{"formula": "Ag2ZnSiO4", "sg": "I-4, No. 82", "xc": "r2SCAN", "elastic constant (C11) [GPa]": 146, "elastic constant (C12) [GPa]": 123, "elastic constant (C13) [GPa]": 106, "elastic constant (C33) [GPa]": 124, "elastic constant (C44) [GPa]": 9.7, "elastic constant (C66) [GPa]": 29.7}
{"formula": "Cd2SnSiAs4", "sg": "I-4", "xc": "r²SCAN+rVV10 and r²SCAN", "elastic constant (C16) [GPa]": 0.6}
{"formula": "gadolinium vanadium oxide Gd5V2O12", "sg": "C2, No. 5", "xc": "r²SCAN+U and HSE06", "elastic constant (C46) [GPa]": 8.1}
{"formula": "LaYO3", "sg": "C2", "xc": "r2SCAN", "elastic constant (C46) [GPa]": 0.3}
{"formula": "w-AlN", "xc": "r2SCAN", "elastic constant (C11) [GPa]": 409, "elastic constant (C12) [GPa]": 138, "elastic constant (C13) [GPa]": 105, "elastic constant (C33) [GPa]": 385, "elastic constant (C44) [GPa]": 123, "measured": "C11 410 GPa, C12 140 GPa (wurtzite, 300 K), C13 100 GPa (wurtzite, 300 K), C33 395 GPa (hexagonal, single crystal, 298 K), C44 124 GPa (wurtzite)"}
{"formula": "LaAgNb2O7", "sg": "I-4m2", "xc": "r2SCAN", "elastic constant (C11) [GPa]": 272, "elastic constant (C12) [GPa]": 36.0, "elastic constant (C13) [GPa]": 77.6, "elastic constant (C33) [GPa]": 118, "elastic constant (C44) [GPa]": 6.5, "elastic constant (C66) [GPa]": 61.4}
{"formula": "C10H24BrN2NaO5", "sg": "C2, No. 5", "xc": "r²SCAN+rVV10 and r²SCAN", "elastic constant (C44) [GPa]": 7.0, "elastic constant (C55) [GPa]": 4.9, "elastic constant (C66) [GPa]": 8.8, "elastic constant (C15) [GPa]": 2.1, "elastic constant (C25) [GPa]": 0.8, "elastic constant (C35) [GPa]": -0.8}
{"formula": "lutetium copper sulfide LuCuS2", "sg": "P3m1, No. 156", "xc": "r2SCAN", "elastic constant (C11) [GPa]": 153, "elastic constant (C12) [GPa]": 52.1, "elastic constant (C13) [GPa]": 48.9, "elastic constant (C33) [GPa]": 153, "elastic constant (C44) [GPa]": 28.4, "elastic constant (C14) [GPa]": 8.8}
{"formula": "CuAlSeS", "sg": "I212121, No. 24", "xc": "r2SCAN", "elastic constant (C44) [GPa]": 46.2, "elastic constant (C55) [GPa]": 48.0, "elastic constant (C66) [GPa]": 47.6}
{"formula": "RuSeS", "sg": "P213", "xc": "r2SCAN", "elastic constant (C11) [GPa]": 377, "elastic constant (C12) [GPa]": 58.6, "elastic constant (C44) [GPa]": 93.0}
{"formula": "lanthanum yttrium vanadium oxide LaY3V4O16", "sg": "C222, No. 21", "xc": "r2SCAN", "elastic constant (C44) [GPa]": 94.9, "elastic constant (C55) [GPa]": 45.4, "elastic constant (C66) [GPa]": 45.4}
{"formula": "AgZnAsO4", "sg": "I-4, No. 82", "xc": "r2SCAN", "elastic constant (C11) [GPa]": 83.1, "elastic constant (C12) [GPa]": 61.8, "elastic constant (C13) [GPa]": 41.4, "elastic constant (C33) [GPa]": 38.9, "elastic constant (C44) [GPa]": 20.7, "elastic constant (C66) [GPa]": 22.9}
{"formula": "Co2PdRhO6", "sg": "R3", "xc": "r²SCAN+U and HSE06", "elastic constant (C11) [GPa]": 357, "elastic constant (C12) [GPa]": 165, "elastic constant (C13) [GPa]": 164, "elastic constant (C33) [GPa]": 287, "elastic constant (C44) [GPa]": 125, "elastic constant (C14) [GPa]": -13.8}
{"formula": "MnGa2S4", "sg": "I-4", "xc": "r²SCAN and HSE06", "elastic constant (C16) [GPa]": -2.4}
{"formula": "Ba2NdAlO5", "sg": "P21", "xc": "r2SCAN", "elastic constant (C46) [GPa]": -6.9}
{"formula": "AsS2", "sg": "P21, No. 4", "xc": "r²SCAN+rVV10 and r²SCAN", "elastic constant (C44) [GPa]": 11.8, "elastic constant (C55) [GPa]": 17.7, "elastic constant (C66) [GPa]": 7.1, "elastic constant (C15) [GPa]": -4.0, "elastic constant (C25) [GPa]": -1.0, "elastic constant (C35) [GPa]": 7.2}